DFT results

| crystal | symmetry | system | method | remark | result |
|---|---|---|---|---|---|
| Ta2Ru3Pd3 | Pmmm | - | HSE06 | - | density of states within about 0.4 eV of the Fermi energy 0.454 states/eV per atom |
| HfZrSn2Se8 | P-1 | - | rVV10 | doubtful: it relaxed to a cell whose proportions differ from the given one's by over 8% | density of states within about 0.4 eV of the Fermi energy 0.393 states/eV per atom; arithmetic mean of the Voigt and Reuss shear moduli 12.92 GPa; Young's modulus E in the Hill approximation 34.38 GPa; maximum zone-centre vibrational frequency of the computational cell 217.2 cm-1; mixing enthalpy with respect to P-1 HfSnSe4 and P-1 ZrSnSe4 0.104 meV per atom; Poisson's ratio (Voigt–Reuss–Hill average) 0.330 |
| HfMoN2 | P312 | vanadium on the Mo site (site 3 of 3), 1 out of 9 | r²SCAN+SOC | - | density of states within about 0.4 eV of the Fermi energy 0.333 states/eV per atom |
| Hf2CoNi3Si4 | P-4m2 | Bi on the Si site (next to 2 Co, 2 Ni and 1 Si), doped with 12.5% bismuth | PBEsol | - | density of states within about 0.4 eV of the Fermi energy 0.573 states/eV per atom; spin polarization around the Fermi energy -1.79 %; total magnetic moment per cell 1.556 μ_B; highest spin magnetic moment among all atomic sites 0.548 μ_B |
| V | Pm-3n | - | r2SCAN | - | density of states within about 0.4 eV of the Fermi energy 1.276 states/eV per atom |
| Ta3Cu2 | I4/mmm | - | HSE06 | - | density of states within about 0.4 eV of the Fermi energy 0.425 states/eV per atom |
| SrCuPtGe2 | I-4m2 | - | r²SCAN+SOC | - | density of states within about 0.4 eV of the Fermi energy 0.443 states/eV per atom |
| BaLa2Se3 | P-3m1 | - | HSEsol | - | density of states within about 0.4 eV of the Fermi energy 0.351 states/eV per atom |